Computed values

(Sc_Ga, O_N) defect pair at the 180° domain wall parallel to (10-10) in hexagonal wurtzite GaN, (10-10) IDB*, defect charge q = +1, sites (0.333, 0.667, 0) and (0.333, 0.667, -0.5) referred to the non-polar parent structure, wall area per defect 99 Å²; r2SCAN+rVV10 (remark: not checked against measurements; uncorrected for its images' field, which can attract the wall); domain-wall binding energy of the defect (positive = bound): -0.018 eV; energy difference between the two domains (absolute value): 0.305 eV
an isolated pair of neutral Si and Cs atoms, lowest electronic state found, positive if the Cs end is positive; scalar-relativistic r2SCAN; dipole at 1.2 Å internuclear separation: 3.59 D; dipole at 1.3 Å internuclear separation: 3.77 D; dipole at 1.4 Å internuclear separation: 4.12 D; dipole at 1.5 Å internuclear separation: 4.52 D; dipole at 1.6 Å internuclear separation: 4.91 D; dipole at 1.8 Å internuclear separation: 5.54 D
tetragonal BTO [P4mm, #99], Cu dopant on a Ti site (CuTi); r2SCAN with HSE06 band edges (remark: the perfect host is probably unstable at 0 K; such peaks were too low in GaN; this method missed its lab check on levels); photoluminescence peak energy for radiative recombination of a conduction-band electron with the defect in charge state -1: 1.12 eV
the gas-phase reaction ZnEt2 → ZnEt + Et; a collision-limit estimate on CCSD(T)//PBE0-D3(BJ) (remark: not checked against measurements); upper-bound log10 k(p→∞) at 200 °C, with k in s⁻¹: -12.7; upper-bound log10 k(p→∞) at 300 °C, with k in s⁻¹: -7.0; upper-bound log10 k(p→∞) at 400 °C, with k in s⁻¹: -3.1